Computed values

Si(100)-(2×1) surface with every surface dimer terminated by one H per atom, etch step (*Si)SiCl3 + HCl(g) → *SiH + SiCl4(g) (HCl breaking the last Si-Si back bond; once the site has reacted with 2 HCl), in-plane supercell area: 1.18 nm2 by HSE06-D3(BJ)//r2SCAN+rVV10 (remark: r2SCAN+rVV10 missed its lab check on barriers; a lower path may exist; other bonds change too) => intrinsic barrier from the adsorbed state 2.32 eV, TS energy relative to separated reactants 2.12 eV, backward barrier from the adsorbed product state 1.60 eV
amorphous In-Ga-Zn oxide (In:Ga:Zn = 3:2:1), Ga atom (bonded to 5 O at 1.86 to 2.24 Å), defect-free, quenched sample 2 by LAK on r2SCAN geometries (remark: such values missed their lab check; a learned potential made the glass) => ⁷¹Ga quadrupole coupling C_Q (eQV_zz/h) 11.2 MHz